Relaxed structures from a DFT study of these cases:
- solid Ti(hmds)2(NMe2)Cl; molecular crystal, hypothetical packing copied from the Zr analogue
- gaseous Ti(hmds)2(NMe2)Cl; hypothetical packing copied from the Zr analogue

They can include metastable forms, forms that only their symmetry keeps from distorting, and reference structures, such as a clean host or a free molecule. Many lattices were held, and may come from another functional.

The crystal (TiSi4C14H42N3Cl), relaxed in rev-vdW-DF2 with the lattice free:
{"group": "P2_1/c", "cell": {"a": 10.057, "b": 28.953, "c": 17.842, "beta": 106.22}, "sites": [["C", "4e", 0.0464, 0.6003, 0.8383], ["C", "4e", 0.0598, 0.598, 0.2812], ["C", "4e", 0.0769, 0.052, 0.4598], ["C", "4e", 0.077, 0.7073, 0.6277], ["C", "4e", 0.0772, 0.5672, 0.4453], ["C", "4e", 0.0947, 0.2285, 0.6957], ["C", "4e", 0.149, 0.1008, 0.8807], ["C", "4e", 0.1528, 0.6668, 0.0888], ["C", "4e", 0.1732, 0.1685, 0.0963], ["C", "4e", 0.175, 0.5418, 0.6748], ["C", "4e", 0.196, 0.7238, 0.4926], ["C", "4e", 0.198, 0.09, 0.6848], ["C", "4e", 0.2172, 0.1904, 0.3017], ["C", "4e", 0.2243, 0.2343, 0.5346], ["C", "4e", 0.2753, 0.029, 0.9986], ["C", "4e", 0.2825, 0.5265, 0.9775], ["C", "4e", 0.2949, 0.0538, 0.2178], ["C", "4e", 0.2966, 0.6693, 0.8105], ["C", "4e", 0.3343, 0.213, 0.8368], ["C", "4e", 0.3346, 0.6539, 0.6115], ["C", "4e", 0.3409, 0.5768, 0.3924], ["C", "4e", 0.3424, 0.0709, 0.4235], ["C", "4e", 0.4131, 0.5303, 0.8175], ["C", "4e", 0.4134, 0.0499, 0.8715], ["C", "4e", 0.4147, 0.6827, 0.0349], ["C", "4e", 0.433, 0.6452, 0.1965], ["C", "4e", 0.4351, 0.1898, 0.0562], ["C", "4e", 0.4604, 0.1588, 0.6719], ["Cl", "4e", 0.228, 0.5291, 0.1725], ["Cl", "4e", 0.2641, 0.7103, 0.3103], ["H", "4e", 0.0002, 0.6879, 0.5824], ["H", "4e", 0.0123, 0.5301, 0.0405], ["H", "4e", 0.0275, 0.0523, 0.067], ["H", "4e", 0.0304, 0.222, 0.7355], ["H", "4e", 0.0317, 0.6304, 0.7986], ["H", "4e", 0.0336, 0.2495, 0.1482], ["H", "4e", 0.0349, 0.7421, 0.6319], ["H", "4e", 0.0373, 0.0849, 0.431], ["H", "4e", 0.0516, 0.0907, 0.2412], ["H", "4e", 0.0537, 0.6139, 0.8976], ["H", "4e", 0.062, 0.0997, 0.907], ["H", "4e", 0.0677, 0.6047, 0.4539], ["H", "4e", 0.0715, 0.633, 0.3069], ["H", "4e", 0.0847, 0.6866, 0.0405], ["H", "4e", 0.0861, 0.5268, 0.6309], ["H", "4e", 0.0863, 0.1782, 0.1193], ["H", "4e", 0.0878, 0.6896, 0.6835], ["H", "4e", 0.1045, 0.5993, 0.2315], ["H", "4e", 0.108, 0.6678, 0.1386], ["H", "4e", 0.1086, 0.1124, 0.8199], ["H", "4e", 0.1126, 0.1951, 0.6705], ["H", "4e", 0.1299, 0.1574, 0.0352], ["H", "4e", 0.1326, 0.0595, 0.5213], ["H", "4e", 0.1329, 0.1977, 0.3286], ["H", "4e", 0.1333, 0.7448, 0.9749], ["H", "4e", 0.1335, 0.6943, 0.4628], ["H", "4e", 0.1404, 0.5525, 0.5006], ["H", "4e", 0.1409, 0.2164, 0.5517], ["H", "4e", 0.1422, 0.5753, 0.6932], ["H", "4e", 0.1446, 0.5834, 0.8395], ["H", "4e", 0.1519, 0.6304, 0.0699], ["H", "4e", 0.1787, 0.0246, 0.0153], ["H", "4e", 0.1809, 0.2474, 0.4746], ["H", "4e", 0.1815, 0.1624, 0.2591], ["H", "4e", 0.1865, 0.1062, 0.6269], ["H", "4e", 0.2014, 0.5519, 0.9788], ["H", "4e", 0.2065, 0.0675, 0.1719], ["H", "4e", 0.2128, 0.6948, 0.802], ["H", "4e", 0.2232, 0.127, 0.9125], ["H", "4e", 0.2254, 0.1384, 0.1296], ["H", "4e", 0.228, 0.1177, 0.7292], ["H", "4e", 0.2514, 0.2053, 0.8646], ["H", "4e", 0.2581, 0.5488, 0.6468], ["H", "4e", 0.2594, 0.6273, 0.5822], ["H", "4e", 0.263, 0.6411, 0.7672], ["H", "4e", 0.2826, 0.0647, 0.6948], ["H", "4e", 0.2863, 0.726, 0.4695], ["H", "4e", 0.2958, 0.1023, 0.3919], ["H", "4e", 0.3045, 0.2087, 0.5328], ["H", "4e", 0.3062, 0.1775, 0.3481], ["H", "4e", 0.3133, 0.6539, 0.8693], ["H", "4e", 0.3277, 0.5148, 0.0381], ["H", "4e", 0.3298, 0.0807, 0.2625], ["H", "4e", 0.3315, 0.0585, 0.0322], ["H", "4e", 0.3394, 0.5021, 0.517], ["H", "4e", 0.3453, 0.613, 0.4125], ["H", "4e", 0.3502, 0.6998, 0.982], ["H", "4e", 0.3632, 0.1756, 0.673], ["H", "4e", 0.3638, 0.5442, 0.9581], ["H", "4e", 0.3655, 0.18, 0.8158], ["H", "4e", 0.3779, 0.1767, 0.9981], ["H", "4e", 0.3791, 0.6433, 0.6725], ["H", "4e", 0.3799, 0.0474, 0.1911], ["H", "4e", 0.3829, 0.0802, 0.4859], ["H", "4e", 0.3842, 0.6411, 0.2442], ["H", "4e", 0.3863, 0.5753, 0.3429], ["H", "4e", 0.3936, 0.5648, 0.8382], ["H", "4e", 0.4057, 0.556, 0.4405], ["H", "4e", 0.406, 0.067, 0.8155], ["H", "4e", 0.4186, 0.6544, 0.5828], ["H", "4e", 0.4241, 0.2268, 0.8814], ["H", "4e", 0.4241, 0.6459, 0.0213], ["H", "4e", 0.426, 0.6113, 0.1671], ["H", "4e", 0.4313, 0.0609, 0.4025], ["H", "4e", 0.4496, 0.1458, 0.612], ["H", "4e", 0.4567, 0.1531, 0.2778], ["H", "4e", 0.4627, 0.0159, 0.8706], ["H", "4e", 0.473, 0.5102, 0.868], ["H", "4e", 0.4769, 0.1282, 0.7109], ["H", "4e", 0.4793, 0.5346, 0.7779], ["H", "4e", 0.4809, 0.1981, 0.4516], ["H", "4e", 0.483, 0.071, 0.9176], ["H", "4e", 0.488, 0.7148, 0.4523], ["H", "4e", 0.4907, 0.1607, 0.0906], ["N", "4e", 0.0686, 0.0681, 0.6866], ["N", "4e", 0.1321, 0.0079, 0.3165], ["N", "4e", 0.14, 0.0006, 0.8303], ["N", "4e", 0.3505, 0.7448, 0.1561], ["N", "4e", 0.3764, 0.2341, 0.1983], ["N", "4e", 0.424, 0.6908, 0.8042], ["Si", "4e", 0.1546, 0.5578, 0.3617], ["Si", "4e", 0.2064, 0.0248, 0.4152], ["Si", "4e", 0.2397, 0.0434, 0.8916], ["Si", "4e", 0.2449, 0.7116, 0.6004], ["Si", "4e", 0.2479, 0.5016, 0.759], ["Si", "4e", 0.2615, 0.2447, 0.2559], ["Si", "4e", 0.3033, 0.2159, 0.1003], ["Si", "4e", 0.3378, 0.6875, 0.1197], ["Ti", "4e", 0.0626, 0.0058, 0.719], ["Ti", "4e", 0.4288, 0.7477, 0.2674]]}

A free molecule (14 C, 1 Cl, 42 H, 3 N, 4 Si and 1 Ti atoms), relaxed in rev-vdW-DF2:
65
pbc="F F F"
H -0.484 1.352 4.037
H -1.519 0.003 3.476
H -2.19 1.649 3.586
H -1.541 3.344 2.021
H -0.424 2.951 0.681
H 0.195 3.105 2.354
H -0.127 -1.538 4.053
H 1.443 -2.126 4.647
H 0.492 -3.106 3.503
H 3.023 0.857 2.165
H 2.732 0.389 3.855
H 1.448 1.195 2.919
H 3.137 -3.282 1.825
H 3.881 -2.158 2.979
H 3.898 -1.777 1.244
H 1.226 -0.645 -3.045
H 2.022 0.797 -3.709
H 0.317 0.466 -4.093
H 1.884 1.952 0.325
H 2.926 1.88 -1.113
H 2.369 0.373 -0.332
H -0.335 3.452 -3.03
H 1.42 3.538 -2.78
H 0.318 3.909 -1.439
H 1.154 -4.431 1.481
H 0.318 -5.051 0.04
H -0.597 -4.159 1.282
H -1.719 -2.565 -1.043
H -0.59 -3.382 -2.142
H -0.67 -1.607 -2.123
H 2.61 -1.75 -1.547
H 2.146 -3.399 -2.024
H 3.105 -3.136 -0.551
H -3.669 -0.825 -1.565
H -4.181 0.302 -0.291
H -4.718 0.556 -1.969
H -1.557 1.948 -4.099
H -3.298 1.601 -4.064
H -2.13 0.264 -4.004
H -3.073 3.107 -0.125
H -2.154 3.853 -1.455
H -3.854 3.384 -1.697
Cl -2.627 -1.366 1.299
N -0.893 1.33 1.947
N 0.658 -1.214 0.898
N -0.889 0.869 -1.023
C -1.285 1.065 3.328
C -0.652 2.748 1.733
C 0.787 -2.077 3.762
C 2.264 0.465 2.859
C 3.289 -2.216 2.05
C 1.072 0.415 -3.296
C 2.074 1.395 -0.605
C 0.467 3.247 -2.307
C 0.366 -4.206 0.747
C -0.715 -2.502 -1.487
C 2.285 -2.728 -1.159
C -3.869 0.234 -1.341
C -2.32 1.292 -3.657
C -2.907 3.089 -1.214
Si 1.692 -1.249 2.332
Si 0.609 1.436 -1.783
Si 0.664 -2.606 -0.2
Si -2.426 1.356 -1.774
Ti -0.875 -0.068 0.66
